Computed values

GGA-PBEsol run on InAl4Sb5 (space group R3m), (11-20) surface, 6.6 Å film finished: γ_surf = 0.60 J/m²
PBE+D3(BJ) run on rocksalt LiF, (110) surface, 10.1-Å-thick slab (remark: doubtful: it includes the strain energy of another functional's geometry) finished: γ_surf = 1.13 J/m² [experimental value: LiF (Fm-3m): surface energy = 0.34 J/m² (experimental)]
PW91 run on indium aluminum phosphide (In2AlP3) (space group I-4m2), (100) surface, 8.1-Å-thick slab (remark: doubtful: it includes the strain energy of another functional's geometry) finished: γ_surf = 0.71 J/m²
GGA-PBEsol run on Ni2Cu3 (space group C2/m), (100) surface, 3.6 Å film finished: γ_surf = 2.22 J/m²
PBE+D3(BJ) run on GaAl2B3N3P3 (space group P31m), (10-10) surface, 9.6-Å-thick slab finished: γ_surf = 1.70 J/m²
GGA-PBE run on half-Heusler ScAuSn (space group F-43m), (110) surface, 11.5 Å film finished: γ_surf = 1.26 J/m²
GGA-PBEsol run on niobium selenide (Nb2Se3) (space group P21/m), (010) surface, 5.2-Å-thick slab (remark: doubtful: it includes the strain energy of another functional's geometry) finished: γ_surf = 0.89 J/m²
DFT-LDA run on ordered Al0.4Ga0.6P (space group I-4m2), (100) surface, 7.8-Å-thick slab (remark: doubtful: it includes the strain energy of another functional's geometry) finished: γ_surf = 1.02 J/m²
GGA-PBEsol run on NbWMo2 intermetallic (space group Cmmm), (010) surface, 9.0-Å-thick slab finished: γ_surf = 3.08 J/m²
PET-OMat-S (machine-learned potential) run on titanium niobium germanide (TiNbGe4) (space group Amm2), (010) surface, 7.4-Å-thick slab finished: γ_surf = 1.33 J/m²
SevenNet-l3i5 (machine-learned potential) run on titanium niobium silicide (TiNbSi2) (space group Immm), (010) surface, 6.8-Å-thick slab finished: γ_surf = 1.14 J/m²
CHGNet 0.3.0 (machine-learned potential) run on rosiaite-type PbSb2O6, (11-20) surface, 5.4-Å-thick slab finished: γ_surf = 0.66 J/m²